{"compound": "In₈Ag", "space_group": "I4/mmm, no. 139", "system": "(101) surface, slab thickness = 8.2 Å", "method": "PET-MAD-S 1.6 (machine-learned potential)", "remark": "doubtful: the cells may differ in a second way, such as a distortion that only some of them made, so their differences needn't come from the stated change", "surface energy [J/m²]": 0.4}
{"compound": "InNi₃", "space_group": "P6₃/mmc, no. 194", "system": "magnesium-on-nickel substitution (MgNi), 1 out of 18", "method": "r2SCAN meta-GGA", "remark": "doubtful: the average over energy may be far from the value at the Fermi level itself, and can even change the other way", "density of states within about 0.4 eV of the Fermi level [states/eV per atom]": 0.878}
{"compound": "In6GaP7", "space_group": "P1", "system": "S substituting for P (site 2 of 4), 1 in 14", "method": "MACE-MPA-0 (machine-learned potential)", "substitution energy [eV]": -0.3}
{"compound": "Co₂CsP₂", "space_group": "I4/mmm, no. 139", "method": "MACE-MPA-0 (machine-learned potential)", "remark": "without LO-TO splitting", "highest zone-center phonon frequency [cm⁻¹]": 306}
{"compound": "In₂AuPd₅", "space_group": "I4/mmm, no. 139", "system": "neutral palladium-site vacancy (VPd) (next to 4 In and 8 Pd), relative to the pure elements, supercell of 32 atoms", "method": "r2SCAN meta-GGA", "formation energy [eV]": 1.3}
{"compound": "SeS₇", "space_group": "P1, no. 1", "method": "HSE06+D3(BJ)", "remark": "doubtful: it includes the strain energy of another functional's geometry", "formation energy [eV per atom]": -0.1}
{"compound": "ZrAsS", "space_group": "Immm, no. 71", "system": "(100) surface, slab thickness = 8.9 Å", "method": "r2SCAN meta-GGA", "calculated band gap [eV]": 0.0}
{"compound": "Bi2O2Te", "space_group": "I4/mmm", "system": "Y substituting for Bi, 1 in 10", "method": "DFT (PBEsol)", "lattice constant a [Å]": 3.959, "lattice constant c [Å]": 12.59, "mean distance from the doped site to its 4 nearest neighbours [Å]": 2.253, "change in volume per atom [%]": -0.669}
{"compound": "Al₂CrNb₃C₂", "space_group": "P3m1, no. 156", "system": "zinc-on-aluminum substitution (ZnAl) (15-fold site), 1 out of 8", "method": "HSE06 hybrid DFT", "substitution energy [eV]": 0.7}
{"compound": "Li₁₄P₂N₆O₃", "space_group": "P3̄, no. 147", "system": "neutral lithium-site vacancy (VLi) (9-fold site), relative to the pure elements, supercell of 25 atoms", "method": "MACE-MPA-0 (machine-learned potential)", "formation energy [eV]": 0.8}
{"compound": "In3Cu2Co2Sb3", "space_group": "P3m1", "system": "(11-20) surface, 4.1 Å film", "method": "BEEF-vdW", "work function [eV]": 4.4}
{"compound": "VW2MoSi8", "space_group": "P4/mmm", "system": "neutral W-on-V antisite, 48-atom cell, from the pure elements", "method": "r2SCAN meta-GGA", "formation energy [eV]": 0.2}
{"compound": "Ti", "space_group": "P6/mmm", "system": "(10-11) surface, 6.8 Å film", "expt.": "Ti (P63/mmc): work function 4.3 eV (typical literature value)", "method": "r2SCAN+rVV10", "work function [eV]": 4.1}
{"compound": "Sc₄GaC₂Bi", "space_group": "P6̄m2, no. 187", "system": "neutral bismuth-site vacancy (VBi), relative to the pure elements, supercell of 32 atoms", "method": "WC", "remark": "doubtful: it includes the strain energy of another functional's geometry", "formation energy [eV]": 1.5}
{"compound": "Zn₃NiRh₂", "space_group": "P4/mmm, no. 123", "method": "optB88-vdW", "calculated band gap [eV]": 0.0}
{"compound": "manganese disulphide", "space_group": "Pm, no. 6", "system": "neutral interstitial copper atom (Cuᵢ), calculated in a cell of 24 atoms", "method": "rVV10", "remark": "doubtful: the cells may differ in a second way, such as a distortion that only some of them made, so their differences needn't come from the stated change", "largest shift of a host atom [Å]": 0.466}